TiWAl in Cmcm, No. 63 / HSE06 / theoretical band-gap energy 0.0 eV
GaSc2In3N6 in P3m1 / LDA / theoretical band-gap energy 1.4 eV
ZnPbSnSe3 in P3m1, No. 156 / r2SCAN (remark: doubtful: it relaxed to a cell whose proportions differ from the given one's by over 8%) / theoretical band-gap energy 0.4 eV
ReNi5 in Cmmm / AM05 / theoretical band-gap energy 0.0 eV
Ni3NCl2I in Pm / PBEsol / theoretical band-gap energy 0.0 eV
MgTiIrRh in F-43m, No. 216 / LDA / theoretical band-gap energy 0.0 eV
KNa2VO4 in I-42m, No. 121 / DD-PBE0 / theoretical band-gap energy 7.7 eV
ZrPd8 in I4/mmm, No. 139 / mBEEF / theoretical band-gap energy 0.0 eV
FePd4Au in Pmmm / r2SCAN / theoretical band-gap energy 0.0 eV
Cs6OSe2 in P-3m1, on the lattice of Cs6OPo2 / HSE06 / theoretical band-gap energy 2.3 eV
SrMg2InZn in I4mm, No. 107 / r2SCAN / theoretical band-gap energy 0.0 eV
IrPtCuAl in Pmmm, No. 47 / HSE06 / theoretical band-gap energy 0.0 eV